Simulation summary

Compound  Case  Functional  Remark  Shortest O_ads–W_surf bond distance [Å]
Ru(acac)3 adsorbed on W(110), with half a layer of O in threefold hollows (2×1)  not dissociated, surface concentration 0.59E14 cm-2  rev-vdW-DF2  partly dissociated, with a bond stretched by over 18%  2.14